Computed values

In5GaP5As (No. 25), neutral point defect V_P (site 3 of 5), 24-atom cell, from the pure elements
functional: MACE-MPA-0 (machine-learned potential)
formation energy E_f: 2.0 eV

HfSn2S2Se4, neutral Se vacancy (next to 2 Hf and 1 Sn) in a sheet, 27-atom cell, from the pure elements
functional: r2SCAN+rVV10
remark: doubtful: it includes the strain energy of another functional's geometry
formation energy E_f: 2.0 eV

Ca6ZrSe8 (Fm-3m), neutral Ca vacancy, 30-atom cell, from the pure elements
functional: PET-OMat-S+D3(BJ) (machine-learned potential)
formation energy E_f: 6.3 eV

HfCu2Al (No. 194), neutral point defect Al_Hf, 32-atom cell, from the pure elements
functional: TM
remark: doubtful: it includes the strain energy of another functional's geometry
formation energy E_f: 1.4 eV

CaAsP2 (No. 2), neutral point defect V_P (3-fold site), 32-atom cell, from the pure elements
functional: HSE06 hybrid DFT
remark: doubtful: it includes the strain energy of another functional's geometry
formation energy E_f: 2.1 eV

NbGeAs (No. 129), neutral point defect Nb_Ge, 24-atom cell, from the pure elements
functional: HSE06 hybrid DFT
remark: doubtful: it includes the strain energy of another functional's geometry
formation energy E_f: 2.3 eV

TiW (Pmmn), neutral Ti vacancy (next to 6 Ti and 8 W), 32-atom cell, Ti-rich
functional: PET-MAD-S 1.6 (machine-learned potential)
formation energy E_f: 2.3 eV

Zr6CN2 (No. 162), neutral point defect V_Zr, 27-atom cell, from the pure elements
functional: MACE-MPA-0 (machine-learned potential)
formation energy E_f: 3.6 eV